Formula, Space group, System, Theory, Result
AsS4Sc5, Immm, -, r²SCAN+rVV10, ΔH_f -2.05 eV atom⁻¹
ordered Mg0.8Hg0.2S, R3m, (11-23) facet, r²SCAN+rVV10, surface energy σ 0.77 J/m^2
CuSCN, P63mc, Ge on S's site, "r²SCAN, against HSE06's band edges", "donor ionisation energy (E_C − E_D) 2.54 eV; acceptor ionization energy ΔE_A from the valence band edge 1.78 eV; min(E_T − E_V, E_C − E_T) for the deepest defect level 1.42 eV"
rock-salt LaAs, Fm-3m, -, r²SCAN, net magnetization 0.00 μB per atom
CdInAsS, Pca21, -, r²SCAN+rVV10, ΔH_f -0.55 eV atom⁻¹
Mn3FeS6, R-3, (0001) surface, r²SCAN+rVV10, vacuum work function 4.75 eV
NaCrW2O8, P2/c, -, r²SCAN+U, rigidity modulus 54 GPa; elastic modulus (E) 138 GPa
MnPt6Cu, Fm-3m, -, r²SCAN, volume per atom 14.7 Å³ per atom